First-principles data

compound, system, theory, remark, result
a-SiO2 with an OH site density of 4.1 sites/nm², "reaction O-H* + Ru(EtCp)2 → O-Ru(EtCp)* + EtCpH (Ru(EtCp)2 = bis(ethylcyclopentadienyl)ruthenium) at a full inhibitor layer of (diethylamino)trimethylsilane (bound by SiMe3(NEt2) + H* → SiC3H9* + C4H11N; 2.8 per nm²), 1.45 nm² cell", HSE06-D3(BJ)//r²SCAN+rVV10, "not checked against measurements; from a constrained structure, not a true saddle; one patch of a glass that a learned potential made; the slab has a lower form", energy of the transition state with respect to the separated reactants 5.22 eV; surface reaction barrier starting from the adsorbed state 5.87 eV
a-Al2O3 with an OH site density of 7.2 sites/nm², "reaction InMe3 → InMe2* + Me* (InMe3 = trimethylindium), 1.11 nm² cell", rev-vdW-DF2//r²SCAN+rVV10, r2SCAN+rVV10 missed its lab check on barriers; one patch of a glass that a learned potential made; the slab has a lower form, energy of the transition state with respect to the separated reactants -0.71 eV